Calculated properties

1. Cd3MnS4 (P-43m): HSE06 hybrid DFT largest site-resolved magnetic moment 4.35 μB, magnetic polarization J 0.00 T, energy by which FM order is favored over the best competing order -4 meV per magnetic atom
2. (001)-oriented Ag2SiS3 surface (P2_1/c): r2SCAN meta-GGA IP 5.72 eV